First-principles data

At the PW91 level, NbTe4 (P4/mcc) shows a ΔEf of -0.33 eV per atom.

At the LDA level, CaMnAsBi (I4/mmm, No. 139) (+1.5% (001) biaxial strain) shows a largest single-site spin moment (m_max) of 3.991 Bohr magnetons.

At the MACE-MPA-0 (machine-learned potential) level, Pd4SiGe (P-6m2, No. 187) shows a softest optical mode frequency at q = 0 (negative if unstable) of -96.61 cm-1.

At the GGA-PBEsol level, CdMnTe2 (Cm) (+3% uniaxial strain along [100]) shows a net spin moment of 0.00 μ_B/atom.